optB88-vdW run on rhombohedral Sc3C(11-20) surface (No. 166), 9.8 Å film finished: work function Φ = 3.16 eV
r²SCAN+SOC run on tetragonal ordered Mg0.2Zn0.8Zr(101) surface (No. 123), 6.5 Å film finished: work function Φ = 3.93 eV